Computed values

ordered ZnS₀.₂₅Se₀.₇₅ [Cm], neutral vacancy on the selenium sublattice (V_Se) (site 3 of 3), 32-atom supercell, referenced to the pure elements / DFT (r2SCAN) / ΔEf: 3.9 eV
RuRh₂NiAl₄ [P4mm], neutral vacancy on the aluminum sublattice (V_Al) (next to 6 Al, 4 Rh and 4 Ru), 32-atom supercell, referenced to the pure elements / hybrid DFT (HSE06) (remark: doubtful: it includes the strain energy of another functional's geometry) / ΔEf: 4.7 eV
CaPd₂Ag₄ [I4/mmm], neutral vacancy on the palladium sublattice (V_Pd), 28-atom supercell, referenced to the pure elements / r²SCAN+SOC (remark: doubtful: it includes the strain energy of another functional's geometry) / ΔEf: 1.5 eV
Pd3S4 [Fd-3m], neutral S-on-Pd antisite (6-fold site), 56-atom cell, S-rich / hybrid DFT (HSE06) (remark: doubtful: it includes the strain energy of another functional's geometry) / ΔEf: 2.3 eV
Bi₄As₂S₃ [P3̄m1], neutral arsenic-on-sulfur antisite defect (As_S) (6-fold site), 36-atom supercell, referenced to the pure elements / HSE06+D3(BJ) (remark: doubtful: it includes the strain energy of another functional's geometry) / ΔEf: 1.8 eV
SrCaSn [P31m], neutral vacancy on the tin sublattice (V_Sn) (next to 6 Ca and 3 Sr), 27-atom supercell, referenced to the pure elements / DFT (r2SCAN) / ΔEf: 3.7 eV
lithium aluminum selenide [I4̄2d], neutral vacancy on the aluminum sublattice (V_Al), 32-atom supercell, referenced to the pure elements / PBEsol+D3(BJ) (remark: doubtful: it includes the strain energy of another functional's geometry) / ΔEf: 5.2 eV
BaMgAu [P31m], neutral magnesium-on-barium antisite defect (Mg_Ba), 27-atom supercell, referenced to the pure elements / hybrid DFT (HSE06) (remark: doubtful: it includes the strain energy of another functional's geometry) / ΔEf: 0.6 eV
potassium magnesium chloride [P4/mbm], neutral vacancy on the chlorine sublattice (V_Cl) (2-fold site), 40-atom supercell, referenced to the pure elements / DFT-LDA (remark: doubtful: it includes the strain energy of another functional's geometry) / ΔEf: 5.1 eV
MgRh₂PdB [P4/mmm], neutral boron-on-palladium antisite defect (B_Pd), 30-atom supercell, referenced to the pure elements / PET-OMat-S (machine-learned potential) / ΔEf: 0.6 eV
TaNb₂WCo₈ [P3m1], neutral vacancy on the cobalt sublattice (V_Co) (site 2 of 4), 36-atom supercell, referenced to the pure elements / hybrid DFT (HSE06) (remark: doubtful: it includes the strain energy of another functional's geometry) / ΔEf: -14.2 eV
GaAl₃N₂As₂ [Pm], neutral aluminum-on-gallium antisite defect (Al_Ga), 32-atom supercell, referenced to the pure elements / PET-OMat-S (machine-learned potential) / ΔEf: -1.0 eV
PtV₂Se₆ [C2/m], neutral vacancy on the selenium sublattice (v_Se) (next to 3 V), 27-atom supercell, referenced to the pure elements / PET-OMat-S (machine-learned potential) (remark: doubtful: it includes the strain energy of another functional's geometry) / ΔEf: 1.5 eV
GaPOS3 [P1], neutral Ga vacancy, 36-atom cell, from the pure elements / SevenNet-0 (machine-learned potential) / ΔEf: 3.5 eV
Pb₂CdSnS₄ [Pmm2], neutral tin-on-lead antisite defect (Sn_Pb) (site 1 of 2), 32-atom supercell, referenced to the pure elements / PET-OMAD-S (machine-learned potential) / ΔEf: 0.1 eV
KBaCoH₆ [F4̄3m], neutral interstitial hydrogen (Hᵢ), 36-atom supercell, referenced to the pure elements / hybrid DFT (HSE06) (remark: doubtful: it includes the strain energy of another functional's geometry) / ΔEf: 1.4 eV
CrGa₃ [P4₂/mnm], neutral vacancy on the gallium sublattice (V_Ga) (2-fold site), Ga-rich environment, 32 atoms per supercell / DFT (r2SCAN) (remark: doubtful) / ΔEf: 1.9 eV
Fe₄RhNi₃ [Pmma], neutral rhodium-on-nickel antisite defect (Rh_Ni) (site 3 of 3), 32-atom supercell, referenced to the pure elements / DFT (PBEsol) / ΔEf: 0.3 eV
Zr₂Zn₃Al₃ [Pmmm], neutral zinc-on-zirconium antisite defect (Zn_Zr), 32-atom supercell, referenced to the pure elements / hybrid DFT (HSE06) (remark: doubtful: it includes the strain energy of another functional's geometry) / ΔEf: 3.2 eV
La2Pd6Sn [P-3], neutral La interstitial, 27-atom cell, from the pure elements / hybrid DFT (HSE06) (remark: doubtful: it includes the strain energy of another functional's geometry) / ΔEf: 2.4 eV
SrIr2Si2 [I4/mmm], neutral Si-on-Ir antisite, 45-atom cell, from the pure elements / DFT (r2SCAN) / ΔEf: 3.0 eV
Sc₃Cd₂InO₈ [Cm], neutral vacancy on the oxygen sublattice (V_O) (site 8 of 8), 28-atom supercell, referenced to the pure elements / DFT (r2SCAN) / ΔEf: 3.0 eV
SnCr2Te4 [I41/amd], neutral Te-on-Cr antisite, 28-atom cell, from the pure elements / PET-OMat-S (machine-learned potential) / ΔEf: 1.2 eV
Sn3GeO8 [C222], neutral Sn vacancy (site 1 of 2), 36-atom cell, from the pure elements / DFT (PBEsol) / ΔEf: 11.5 eV
Y₃Sc₂InN₆ [P2/m], neutral scandium-on-yttrium antisite defect (Sc_Y) (site 1 of 2), 24-atom supercell, referenced to the pure elements / DFT-LDA (remark: doubtful: it includes the strain energy of another functional's geometry) / ΔEf: -0.1 eV
AgVF₆ [C2/m], neutral vacancy on the silver sublattice (v_Ag), 32-atom supercell, referenced to the pure elements / DFT (PBEsol) / ΔEf: 1.3 eV
VTiCN [R3m], neutral vacancy on the nitrogen sublattice (v_N) (next to 3 Ti and 3 V), 32-atom supercell, referenced to the pure elements / DFT (PBEsol) / ΔEf: 1.7 eV
Ru [R-3m], neutral Ru vacancy (site 1 of 2), 36-atom cell, from the pure elements / DFT (PBEsol) / ΔEf: 2.7 eV
Ti₂TaC₂N [P3̄m1], neutral nitrogen-on-carbon antisite defect (N_C), 24-atom supercell, referenced to the pure elements / DFT (r2SCAN) / ΔEf: -1.3 eV
Hf₃NbMo₂N₆ [R3], neutral vacancy on the hafnium sublattice (V_Hf) (site 1 of 3), 48-atom supercell, referenced to the pure elements / hybrid DFT (HSE06) (remark: doubtful: it includes the strain energy of another functional's geometry) / ΔEf: 4.5 eV
Au₄In₃Sb₃ [P3m1], neutral vacancy on the gold sublattice (V_Au) (site 4 of 4), 30-atom supercell, referenced to the pure elements / r²SCAN-L (remark: doubtful: it includes the strain energy of another functional's geometry) / ΔEf: 0.1 eV
Si₁₃C [Imm2], neutral vacancy on the silicon sublattice (V_Si) (site 4 of 7), C-rich environment, 28 atoms per supercell / DFT (r2SCAN) / ΔEf: 3.6 eV